First-principles data

crystal, space group, case, functional, remark, "relaxation volume (charge -1, Fermi level at the valence band top) [Å³]", "relaxation volume (charge -1, Fermi level at the conduction band bottom) [Å³]", "slope of the formation energy with tensile biaxial strain in the (001) plane (charge -1, Fermi level at the valence band top) [meV/%]", "slope of the formation energy with tensile strain under uniaxial stress along [100] (charge -1, Fermi level at the valence band top) [meV/%]"
hafnium oxide HfO2, No. 29, "point defect H_{i}, ground-state structure at each charge state q", HSE06, not checked against measurements, 3.2, 1.8, -28, 35